Formula  Space group  Case  Theory  Remark  Result
gas-phase formation of Re(SiCl3)Cl4 and HCl from ReCl5 and SiHCl3 by silylation  -  -  r2SCAN-D4//ωB97X-D3(BJ)  not checked against measurements; strong spin-orbit coupling is left out  activation enthalpy at 298 K relative to the separated reactants on the triplet surface 108.8 kJ mol⁻¹
titanium disilicide  Fddd, no. 70  antimony impurity atoms dissolved, Δμ_i ≤ 0 and vacancy E_f ≥ 0 as the only bounds on the rich limits, no limits from other compounds  r2SCAN  not checked against measurements  equilibrium interstitial diffusion activation energy Q in the Ti-rich limit, measured from its lowest-energy site 5.14 eV; equilibrium interstitial diffusion activation energy Q in the Si-rich limit, measured from its lowest-energy site 4.35 eV
gallium phosphide  -  Mn_Ga, using elemental reference phases for the atomic chemical potentials  r2SCAN with HSE06 band edges  not checked against measurements  energy of defect formation with the Fermi level at the gap centre 0.41 eV; lowest-formation-energy charge state at midgap -1 e
free-standing (011) slab of polar orthorhombic (Pca21) HfO2 with 8 cation layers  -  polar along c, 1 × (2 N in place of 3 O) on each face of the 37 Å² cell  r2SCAN+rVV10  the same calculation in HSE06 missed its lab check; the k-mesh can miss a band edge  ionization energy from the bulk VBM at the positive polar surface 6.49 eV
bilayer of a-HfO2 on top of a-InGaZn4O7  -  O atom (bonded to 1 Ga at 1.96 Å and 3 Zn at 1.98 to 2.15 Å; 2.4 Å from the defect's centre; 4.3 Å into the amorphous InGaZn4O7 from the interface) at an O vacancy (charge 0; 2.0 Å into the amorphous InGaZn4O7 from the interface) in a stack  r2SCAN ΔSCF on HSE06 geometries  atoms' shifts narrowly missed their lab check; one small model of the interface; includes a wider rearrangement of the stack; atoms move off their sites  defect-induced shift in the O 1s binding energy of the same atom 0.18 eV
B_Ge–H complex near the Ge(001)/GeO2 interface  -  3.6 Å deep in Ge, measured from interface 1  HSE06  one site in one model; not checked against measurements  binding energy E_b referenced to an isolated H atom, positive for a bound state, with the defect charge unchanged at -1 1.52 eV; E_b vs. free H atom (E_F = E_V of Ge, positive if bound) 2.01 eV; energy required to remove H as a free atom with E_F at the center of the Ge bandgap 1.68 eV; E_b vs. free H atom (E_F = E_C of Ge, positive if bound) 1.55 eV
Zr at the Σ3 (112)[1-10] symmetric tilt grain boundary in fcc Al  -  most stable site, one solute atom per 0.78 nm²  r2SCAN  may depend on the cell's size  nearest Al neighbour distance from the Zr solute 2.85 Å; net atomic charge of the Zr solute (Bader) 0.91 e; site volume of the Zr solute from Voronoi tessellation 17.8 Å³
amorphous Ga-Zn oxide (Ga:Zn = 1:1)  -  Ga atom (bonded to 4 O; 3.89 Å from the defect) at interstitial H (charge +1; as a hydroxyl; nearest metals Ga at 2.4 Å, Zn at 2.5 Å, Ga at 2.6 Å, Zn at 3.1 Å and Zn at 3.1 Å)  LAK on r2SCAN geometries  such values missed their lab check; a learned potential made the glass; includes a lasting rearrangement of the glass  NQCC C_Q for Ga-71 -10.0 MHz
β-Si3N4(0001) slab terminated by 6.0 NH2 and 6.0 NH per square nanometer of surface  -  C atom (in C6H16HfN2; bonded to 3 H and N; one of 2 alike) of the adsorbed product of the step N-H* + N-Hf(NEtMe)3* → (N)2Hf(NEtMe)2* + HNEtMe (earlier: Hf(NEtMe)4 binds at N-H and loses NEtMe as HNEtMe), adsorbed at a surface density of 0.67 × 10¹⁴ per cm²  r2SCAN ΔSCF on r2SCAN+rVV10 geometries  not checked against measurements; the product may have lower forms  core-level C 1s binding-energy shift relative to C bonded to 3 H and N in gaseous Hf(NEtMe)4, a mean over 4 such atoms -1.12 eV; initial-state contribution to the C 1s core-level binding-energy shift relative to C bonded to 3 H and N in gaseous Hf(NEtMe)4, averaged over 4 such atoms -0.46 eV; screening contribution to the C 1s CLS relative to gas-phase TEMAHf (C bonded to 3 H and N, averaged over 4 such atoms) -0.66 eV
Li_Ta substitutional defect in amorphous Cu50Ta50  -  sample mean, one value per site  RPBE on r2SCAN geometries  not checked against measurements; a learned potential made the glass; some hops end in hardly any well; only 1 site gave a value; sites were chosen for an easy hop of the host's atom  E_m into a neighbouring V_Ta 0.08 eV
c-[C(CHCH3)CHCHCHCH] adsorbed on Ni2Al3(10-11) with Al termination  -  -  rev-vdW-DF2  -  change in zero-point energy upon adsorption -0.01 eV; Bader charge on the adsorbate (net) -1.51 e; work function shift on adsorption at 1 adsorbate per 1.21 nm² -0.27 eV; top harmonic vibrational frequency of the adsorbed species 3125 cm⁻¹
palladium silicide  P-62m, no. 189  He_i, helium pressure of 1 bar, provided no compound is formed  r2SCAN+rVV10 on rescaled r2SCAN geometries  not checked against measurements  log₁₀ c_eq (dissolved He atoms per host atom, T = 100 °C) -39.1; log₁₀ c_eq (dissolved He atoms per host atom, T = 400 °C) -24.7; log₁₀ c_eq (dissolved He atoms per host atom, T = 800 °C) -17.9
(111) face of bare gold  -  ordered monolayer of the sulfonic acid C4H10O3S (R-SO3H → RSO3* + ½ H2, R = butyl), grafting density 3.92 molecules/nm², 2 per simulation cell  rev-vdW-DF2  not checked against measurements; without the herringbone reconstruction  average reaction energy per adsorbate (uncoated surface and gas as reference, negative = favourable) -0.37 eV; area-normalised energy of reaction between the uncoated substrate and the vapour (negative when exothermic) -1.5 eV/nm²; WF of the uncoated surface 5.49 eV
hafnium diboride  P6/mmm, no. 191  Zn_i  PBEsol on r2SCAN geometries  not checked against measurements; may not be converged with the cell's size; it pushes an atom of B off its site  E_sol(Zn) vs. bulk Zn 8.51 eV
CaTiO3 (perovskite, 8 f.u.) with W-for-Ti substitution (×1) and Ca vacancy (×1)  -  lowest-energy configuration found, zero stress, space group P1  DD-PBE0 on r2SCAN+rVV10 geometries  not checked against measurements  calculated electronic band gap 3.51 eV
bimolecular gas-phase exchange MoBr4 + BCl3 → MoBr3Cl + BBrCl2  -  -  CCSD(T)//ωB97X-D3(BJ)  not checked against measurements  ΔH of reaction at 298 K 19.7 kJ mol⁻¹
α-quartz SiO2(0001) surface with 9.7 geminal OH groups per nm²  -  etch step (*O)SiF3 + HCl(g) + H2O(g) → *OH + H2O(g) + SiClF3(g) (HCl breaking the last Si-O back bond, with H2O as the proton's relay; once the site has reacted with 1 HF), A_cell = 1.44 nm²  transition-state theory on rev-vdW-DF2//r2SCAN+rVV10  r2SCAN+rVV10 missed its lab check on barriers; a proton is already shared or passed in the adsorbed state; the products lie above the transition state  base-10 logarithm of the first-order rate constant in s⁻¹ for reaction of the adsorbed reactant at 250 °C -1.3
adsorbate-free hexagonal La2O3(0001)  -  band of the symmetric C-H stretch of CH3 bonded to N (one mode per cell) at the reacting site after the step SiMe3(NMe2) → SiMe3* + NMe2*, 1.2 nm² per periodic cell  rev-vdW-DF2  such values missed their lab check in r2SCAN+rVV10; the product may have lower forms  harmonic frequency ω 2825 cm⁻¹
the aqueous equilibrium [Ce(H2O)8]³⁺ + C4H2O4²⁻ ⇌ [Ce(C4H2O4)(H2O)8]⁺  -  ligand, in any protonation state: maleate  r2SCAN-D4/SMD//B3LYP-D4 with no outer waters  the same calculation in ωB97M-V/SMD missed its lab check; the method's mean absolute error on like measurements is 10.1 log units; Ce's f orbital was held fixed, which can move it by several kJ/mol  log10 K_assoc at T = 25 °C 12.9
the reaction Ti(CH3)Cl3* → Ti(CH2)Cl3* + H* on Al-terminated Al3Ti(110) precovered with 17.1 H per nm²  -  1.4 nm² cell  harmonic transition-state theory on rev-vdW-DF2  this method missed its lab check on clean surfaces' barriers; the search may have missed a lower arrangement of the layer; a lower path may have been missed; any barrier to entering the layer is left out; may be too fast, as any rise to the separated fragments isn't counted  log10 of the probability of reaction per impinging gas molecule at 300 °C, provided the layer does not block it -5.5
hydroxylated α-Al2O3(0001) surface with 15.3 bridging OH groups per nm²  -  band of the C-C stretch of CH bonded to two C and Hf (mixed with the bend of CH bonded to two C and Hf; C-C stretch of CH3 bonded to C; the 4th highest in wavenumber of 4 such; one mode per cell) at the reacting site after the step O-H* + Hf(MeCp)2Me(OMe) → O-Hf(MeCp)2(OMe)* + CH4, 1.4 nm² per periodic cell  PBEsol  such values missed their lab check in r2SCAN+rVV10; the product may have lower forms  harmonic frequency ω 1254 cm⁻¹
TiI4(g) + 2 SiH3N(CH3)2(g) → TiSi(s) + SiI4(g) + 2 HN(CH3)2(g) + 2 H2(g)  -  -  optB88-vdW//rev-vdW-DF2  this method missed its lab check, putting depositions too far uphill  ZPE-uncorrected reaction energy (electronic energies only) 1.02 eV; Δ_rG at 200 °C, p_i = 1 bar for every gas 0.16 eV; Δ_rG at 300 °C, p_i = 1 bar for every gas -0.03 eV; Δ_rG at 400 °C, p_i = 1 bar for every gas -0.22 eV
Si(110) with adsorbed H covering the rest of the surface  -  band of the bend of SiH bonded to three Si (2 modes per cell) beside the reacting site before the step H2O(g) → OH* + H* (at two bonded surface atoms (bare Si and bare Si)), 1.3 nm² per periodic cell  r2SCAN+rVV10  -  intensity-weighted mean harmonic frequency 626 cm⁻¹; vibrational wavenumber in the harmonic approximation with hydrogen exchanged for deuterium 469 cm⁻¹
interstitial N at the coincidence interface of tetragonal MoSi2(110) with TiN(001)  -  area per solute 1.06 nm², supercell with 6:12 surface cells, rotation angle 1.7°, in-plane strains in TiN of 2.7% and -3.8%  PBEsol  not checked against measurements; an idealized interface, with no sites tried inside the TiN  lowest segregation energy relative to an interstitial site in bulk MoSi2 (negative = favored) -3.41 eV
the reaction Rh(cyclo[CCHCHCHCH])(CO)2* → Rh(CO)2* + cyclo[CCHCHCHCH]* on Al/Rh-terminated RhAl(110)  -  -  harmonic transition-state theory on optB88-vdW//rev-vdW-DF2  the same calculation in rev-vdW-DF2 missed its lab check on barriers; an adsorbate's ring lies on the surface, and has nearly left its metal; the barrier may be too low, as DFT didn't follow the whole path  200 °C forward rate constant, log10(k/s⁻¹) 2.3; 300 °C forward rate constant, log10(k/s⁻¹) 4.4; 400 °C forward rate constant, log10(k/s⁻¹) 5.8
amorphous In-Ga-Zn oxide (In:Ga:Zn = 4:2:3)  -  O atom (of those within 4 Å) whose 1s level changes most at interstitial H (charge -1)  LAK ΔSCF on r2SCAN geometries  not checked against measurements; a learned potential made the glass; some sites include a lasting rearrangement of the glass; most sites probably have a lower form  1σ width of the O 1s core-level shift (CLS) distribution for 24 sites 0.45 eV
amorphous ternary oxide containing indium and gallium in a mole ratio of 1 to 5  -  Ga atom (neighbours O at 1.85, 1.85, 1.87, 2.02 and 2.35 Å; nearest metal Ga at 2.76 Å; 4.1 Å from the defect) at an O vacancy with one H 2.1 Å away (charge 0; as H on metal; the missing O was bonded to 3 Ga; the metals nearest to the vacant site are Ga at 1.7 Å, Ga at 2.2 Å, Ga at 2.4 Å, Ga at 3.2 Å and Ga at 3.4 Å)  r2SCAN  not checked against measurements; a learned potential made the glass; this method's Ga and In couplings were 30 to 70% too small in two measured radicals; the isotropic part lacks core polarization; this form is never the stable one in HSE06  isotropic ⁶⁹Ga hyperfine interaction A_iso 55.0 MHz; ⁶⁹Ga hyperfine tensor principal component with the smallest absolute value 53.2 MHz; intermediate-magnitude principal value of the ⁶⁹Ga hyperfine tensor 53.6 MHz; principal value of A(⁶⁹Ga) with the largest magnitude 58.2 MHz
gaseous CoCp(CO)(OH2)  -  name: aqua(carbonyl)(cyclopentadienyl)cobalt  ωB97M-V//ωB97X-D3(BJ)  a ground state's spin is unsure; spin-contaminated  cation relaxation energy (E_relaxed − E_neutral geometry) -0.65 eV
uncoated AlN(10-10) substrate  -  ordered monolayer of the phosphonic acid C11H23O3P (R-PO(OH)2 → RPO3H* + H*, R = undec-10-enyl, H* on a surface anion), grafting density 4.32 molecules/nm², 2 per simulation cell  r2SCAN+rVV10 on rev-vdW-DF2 geometries  not checked against measurements; protons moved, so the layer isn't quite the equation's product; the molecules pull a cation off the surface, and may etch it  average reaction energy per adsorbate (uncoated surface and gas as reference, negative = favourable) -6.79 eV
rock-salt MgO with 2 Zr for Mg and 4 Li for Mg in 16 formula units  -  lowest arrangement found, stress-free, space group C2/m, pseudocubic axes a ≤ b ≤ c, single domain at 0 K and fixed strain  LDA  the same calculation in r2SCAN+rVV10 missed its lab check; r2SCAN+rVV10 misses the rise in permittivity seen in real (Be,Mg)O films  lowest eigenvalue of ε(0) 12.9; middle eigenvalue of the static dielectric tensor 13.0; largest principal component of the total (electronic + ionic) static dielectric tensor 14.0
dimolybdenum carbide  Pbcn, no. 60  Sb_Mo, Δμ_i ≤ 0 and vacancy E_f ≥ 0 as the only bounds on the rich limits, no limits from other compounds  optB86b-vdW on r2SCAN geometries  not checked against measurements  Sb impurity formation energy in the Mo-rich limit, referenced to bulk Sb 4.00 eV; Sb impurity formation energy in the C-rich limit, referenced to bulk Sb 3.72 eV
otherwise clean InSb(110)  -  reaction H2(g) + CH3* → H* + CH4(g) (exchange with a surface group; the molecule's H atom bonds to the surface group's C atom, and the rest of the molecule stays on the surface) at a surface In atom, a neighbouring Sb bears H, 1.80 nm² cell  rev-vdW-DF2//r2SCAN+rVV10  not checked against measurements  pre-reaction adsorption energy, negative when bound -0.06 eV; reaction energy ΔE, separated reactants → separated products -0.14 eV; energy of reaction from isolated reactants to adsorbed products, before any product desorbs -0.30 eV; product desorption energy 0.16 eV